## gas-phase reaction Hf(N(CH3)2)4 + SiH3NHSiH3 → Hf(N(SiH3)2)(N(CH3)2)3 + HN(CH3)2, second reactant: a molecular model of an imide bridge; surface modeled: silicon nitride
ωB97M-V//ωB97X-D3(BJ) results
remark: not checked against measurements
Gibbs energy of reaction at 200 °C and 1 bar: -28.2 kJ/mol
Gibbs energy of reaction at 300 °C and 1 bar: -28.0 kJ/mol
Gibbs energy of reaction at 400 °C and 1 bar: -27.9 kJ/mol